Calculated properties

formula	space group	theory	Fe₂ZnAl–Mn₂ZnAl mixing energy (P4/mmm endmembers as reference) [meV per atom]	Poisson's ratio νH in the Hill approximation	polycrystalline P-wave velocity [km s⁻¹]	polycrystalline transverse sound velocity [km s⁻¹]	elastic-constant Debye temperature TD [K]
Mn3FeZn2Al2	Fmmm	PBEsol	-5.506	0.266	6.060	3.422	487.7